Simulation summary

Q: What does DFT (PBEsol) give for Ga₃AlPBi₃ (Pmm2)?
A: The bulk modulus B_0 is 50 GPa.

Task: estimate the MACE-MPA-0+D3(BJ) (machine-learned potential) result for sodium silver gallium sulfide (NaAgGa₂S₄) (I4̄).
Answer: bulk modulus B_0 51 GPa